Crystal, Symmetry, System, Method, Remark, Surface energy [J/m^2]
MgTiZn₂ (110), Fm3̄m, t_film = 11.1 Å, HSE06, doubtful: it includes the strain energy of another functional's geometry, 1.21
Fe₄PtPd₂Ni₃ (110), P4mm, t_film = 3.7 Å, HSE06, doubtful: it includes the strain energy of another functional's geometry, 1.81
SrS3, Aea2, "(100) surface, 10.1 Å film", rSCAN, doubtful: it includes the strain energy of another functional's geometry, 0.33
MgOsO₄ (010), Cmmm, t_film = 9.7 Å, r2SCAN+D3(BJ), -, 1.05
Ti₃Co₂Cu (101̄0), P3̄m1, t_film = 10.9 Å, SevenNet-0 (machine-learned potential), -, 1.60
ordered Cd₀.₆Zn₀.₄S₀.₆Te₀.₄ (010), Cm, t_film = 8.3 Å, HSE06, -, 0.28
clinopyroxene NaScGe₂O₆ (001), -, t_film = 10.7 Å, PBEsol, -, 1.14
K₂MnCl₄Br₂ (101), I4/mmm, t_film = 17.0 Å, HSE06, -, 0.05
LiMgCl₂Br (010), P2₁/m, t_film = 7.5 Å, HSE06, -, 0.15
LiSbF₆ (101̄0), R3̄, t_film = 4.5 Å, PET-MAD-S 1.6+D3(BJ) (machine-learned potential), -, 1.67
Sr₂Rh₃Sb₄ (110), Fmmm, t_film = 10.3 Å, MACE-MPA-0 (machine-learned potential), -, 0.80
Ca₄Zn₂Al (0001), R3̄m, t_film = 8.4 Å, HSE06, doubtful: it includes the strain energy of another functional's geometry, 0.40
ordered Cd₀.₅Hg₀.₅Se₀.₅Te₀.₅ (110), Pmc2₁, t_film = 7.7 Å, r2SCAN+SOC, doubtful: it includes the strain energy of another functional's geometry, 0.19
NbVB, I4/mmm, "(100) surface, 9.9 Å film", PBEsol, -, 3.51
CsVO₃ (010), Pbcm, t_film = 6.1 Å, r2SCAN, -, 0.18
Pb4Cd2Se5Te, P-3m1, "(10-10) surface, 3.7 Å film", HSE06, -, 0.33